Simulation summary

Calculations on TiGeO<sub>3</sub> (space group R-3, No. 148) with Boltzmann equation in r2SCAN+U+rVV10 yield a relative contribution of phonon coherences to the lattice thermal conductivity at 300 K (BTE, r2SCAN+U) of 3.32 %, an average frequency-normalised phonon broadening at 300 K from r2SCAN+U Boltzmann transport calculations of 3.27 % and an average lattice thermal conductivity at 300 K (dispersion-corrected r2SCAN+U) of 11.9 W/mK.

Calculations on β-CrPO4 (space group Cmcm) with Boltzmann equation in r2SCAN+U yield a relative contribution of phonon coherences to the lattice thermal conductivity at 300 K (BTE, r2SCAN+U) of 0.70 % and a mode-averaged phonon linewidth normalized by frequency at 300 K in r2SCAN with a Hubbard U correction of 0.7 %.

With Boltzmann equation in r2SCAN+U, we obtain for La<sub>2</sub>FeAlO<sub>6</sub> (space group R-3, No. 148) a relative contribution of phonon coherences to the lattice thermal conductivity at 300 K (BTE, r2SCAN+U) of 12.98 % and a mode-averaged phonon linewidth normalized by frequency at 300 K in r2SCAN with a Hubbard U correction of 3.0 %.

Calculations on NaMnSi<sub>2</sub>O<sub>6</sub> clinopyroxene with Boltzmann equation in r2SCAN+U yield a relative contribution of phonon coherences to the lattice thermal conductivity at 300 K (BTE, r2SCAN+U) of 7.26 % and a mode-averaged phonon linewidth normalized by frequency at 300 K in r2SCAN with a Hubbard U correction of 1.5 %.

Calculations on Cu2CoSiO5 (space group C2/m) with Boltzmann equation in r2SCAN+U yield a relative contribution of phonon coherences to the lattice thermal conductivity at 300 K (BTE, r2SCAN+U) of 12.65 % and an average frequency-normalised phonon broadening at 300 K from r2SCAN+U Boltzmann transport calculations of 3.97 %.

Calculations on lithium arsenide (space group P6<sub>3</sub>/mmc, No. 194) with Boltzmann equation in r2SCAN+U+rVV10 yield a relative contribution of phonon coherences to the lattice thermal conductivity at 300 K (BTE, r2SCAN+U) of 10.14 %, a r2SCAN+U BTE phonon thermal conductivity κ<sub>ph</sub> in the direction of poorest heat conduction at 300 K of 3.38 W/mK, a κ<sub>L</sub>,max/κ<sub>L</sub>,min at 300 K from the r²SCAN+U phonon BTE of 1.04, an average frequency-normalised phonon broadening at 300 K from r2SCAN+U Boltzmann transport calculations of 6.21 % and an average lattice thermal conductivity at 300 K (dispersion-corrected r2SCAN+U) of 3.48 W/mK.

Calculations on ZnFe(CO3)2 (space group R-3) with Boltzmann equation in r2SCAN+U yield a relative contribution of phonon coherences to the lattice thermal conductivity at 300 K (BTE, r2SCAN+U) of 6.63 % and an average frequency-normalised phonon broadening at 300 K from r2SCAN+U Boltzmann transport calculations of 2.04 %.

With Boltzmann equation in r2SCAN+U, we obtain for Ca<sub>2</sub>VO<sub>3</sub> (space group P-3m1, No. 164) a relative contribution of phonon coherences to the lattice thermal conductivity at 300 K (BTE, r2SCAN+U) of 1.00 % and an average frequency-normalised phonon broadening at 300 K from r2SCAN+U Boltzmann transport calculations of 0.80 %.

With Boltzmann equation in r2SCAN+U, we obtain for Mg<sub>2</sub>MnSbO<sub>6</sub> (space group P1, No. 1) a relative contribution of phonon coherences to the lattice thermal conductivity at 300 K (BTE, r2SCAN+U) of 3.00 % and a mode-averaged phonon linewidth normalized by frequency at 300 K in r2SCAN with a Hubbard U correction of 1.2 %.

Calculations on NiSnO3 (space group R-3) with Boltzmann equation in r2SCAN+U yield a relative contribution of phonon coherences to the lattice thermal conductivity at 300 K (BTE, r2SCAN+U) of 2.00 % and a mode-averaged phonon linewidth normalized by frequency at 300 K in r2SCAN with a Hubbard U correction of 1.4 %.

With Boltzmann equation in r2SCAN+U, we obtain for CuCr2O4 (space group I41/amd) a relative contribution of phonon coherences to the lattice thermal conductivity at 300 K (BTE, r2SCAN+U) of 7.34 % and an average frequency-normalised phonon broadening at 300 K from r2SCAN+U Boltzmann transport calculations of 2.49 %.

With Boltzmann equation in r2SCAN+U, we obtain for FePtO<sub>4</sub> (space group Cmmm, No. 65) a relative contribution of phonon coherences to the lattice thermal conductivity at 300 K (BTE, r2SCAN+U) of 0.41 % and a mode-averaged phonon linewidth normalized by frequency at 300 K in r2SCAN with a Hubbard U correction of 0.8 %.

Calculations on SrBiFeTiO<sub>6</sub> (space group R3, No. 146) with Boltzmann equation in r2SCAN+U yield a relative contribution of phonon coherences to the lattice thermal conductivity at 300 K (BTE, r2SCAN+U) of 18.87 % and an average frequency-normalised phonon broadening at 300 K from r2SCAN+U Boltzmann transport calculations of 3.97 %.

Calculations on LiNiSbO4 (space group #74) with Boltzmann equation in r2SCAN+U yield a relative contribution of phonon coherences to the lattice thermal conductivity at 300 K (BTE, r2SCAN+U) of 1.94 % and an average frequency-normalised phonon broadening at 300 K from r2SCAN+U Boltzmann transport calculations of 1.02 %.

Calculations on MoSi<sub>2</sub>O<sub>6</sub> (space group C2/c, No. 15) with Boltzmann equation in r2SCAN+U yield a relative contribution of phonon coherences to the lattice thermal conductivity at 300 K (BTE, r2SCAN+U) of 10.00 % and an average frequency-normalised phonon broadening at 300 K from r2SCAN+U Boltzmann transport calculations of 2.10 %.

With Boltzmann equation in r2SCAN+U, we obtain for NiVO<sub>3</sub> (space group P-1, No. 2) a relative contribution of phonon coherences to the lattice thermal conductivity at 300 K (BTE, r2SCAN+U) of 3.26 % and an average frequency-normalised phonon broadening at 300 K from r2SCAN+U Boltzmann transport calculations of 1.83 %.

With Boltzmann equation in r2SCAN+U, we obtain for Sr<sub>2</sub>MnSbO<sub>6</sub> (space group I4/m, No. 87) a relative contribution of phonon coherences to the lattice thermal conductivity at 300 K (BTE, r2SCAN+U) of 8.83 % and an average frequency-normalised phonon broadening at 300 K from r2SCAN+U Boltzmann transport calculations of 2.95 %.

Calculations on Fe<sub>2</sub>GeO<sub>5</sub> (space group P-1, No. 2) with Boltzmann equation in r2SCAN+U yield a relative contribution of phonon coherences to the lattice thermal conductivity at 300 K (BTE, r2SCAN+U) of 7.71 % and an average frequency-normalised phonon broadening at 300 K from r2SCAN+U Boltzmann transport calculations of 1.88 %.

Calculations on MgV<sub>5</sub>O<sub>12</sub> (space group P1, No. 1) with Boltzmann equation in r2SCAN+U yield a relative contribution of phonon coherences to the lattice thermal conductivity at 300 K (BTE, r2SCAN+U) of 24.11 % and a mode-averaged phonon linewidth normalized by frequency at 300 K in r2SCAN with a Hubbard U correction of 3.6 %.

With Boltzmann equation in r2SCAN+U, we obtain for Y<sub>2</sub>CrSbO<sub>7</sub> (space group Imma, No. 74) a relative contribution of phonon coherences to the lattice thermal conductivity at 300 K (BTE, r2SCAN+U) of 15.58 % and an average frequency-normalised phonon broadening at 300 K from r2SCAN+U Boltzmann transport calculations of 3.31 %.

Calculations on geikielite (magnesium metatitanate) with Boltzmann equation in r2SCAN+U yield a relative contribution of phonon coherences to the lattice thermal conductivity at 300 K (BTE, r2SCAN+U) of 4.45 %, a κ<sub>L</sub>,max/κ<sub>L</sub>,min at 300 K from the r²SCAN+U phonon BTE of 1.08, a r2SCAN+U BTE phonon thermal conductivity κ<sub>ph</sub> in the direction of poorest heat conduction at 300 K of 11.65 W/mK, an average frequency-normalised phonon broadening at 300 K from r2SCAN+U Boltzmann transport calculations of 1.70 % and a r2SCAN+U direction-averaged lattice thermal conductivity κ<sub>L</sub> at 300 K of 12.2 W/mK. In the lab, it shows a thermal conductivity of 7.53 W/(m K) (commercial dielectric ceramic grade).

With Boltzmann equation in r2SCAN+U, we obtain for LuCuO<sub>3</sub> (space group Pnma, No. 62) a relative contribution of phonon coherences to the lattice thermal conductivity at 300 K (BTE, r2SCAN+U) of 4.43 %, a κ<sub>L</sub>,max/κ<sub>L</sub>,min at 300 K from the r²SCAN+U phonon BTE of 2.03, a r2SCAN+U BTE phonon thermal conductivity κ<sub>ph</sub> in the direction of poorest heat conduction at 300 K of 5.01 W/mK, an average frequency-normalised phonon broadening at 300 K from r2SCAN+U Boltzmann transport calculations of 1.57 % and an orientation-averaged phonon thermal conductivity at T = 300 K from r²SCAN+U Boltzmann transport calculations of 7.12 W/mK.

With Boltzmann equation in r2SCAN+U, we obtain for GdCu<sub>6</sub>O<sub>8</sub>Cl (space group Fm-3m, No. 225) a relative contribution of phonon coherences to the lattice thermal conductivity at 300 K (BTE, r2SCAN+U) of 3.18 % and a mode-averaged phonon linewidth normalized by frequency at 300 K in r2SCAN with a Hubbard U correction of 2.6 %.

Calculations on nickel germanate (space group Fd-3m, No. 227) with Boltzmann equation in r2SCAN+U yield a relative contribution of phonon coherences to the lattice thermal conductivity at 300 K (BTE, r2SCAN+U) of 2.00 % and an average frequency-normalised phonon broadening at 300 K from r2SCAN+U Boltzmann transport calculations of 0.90 %.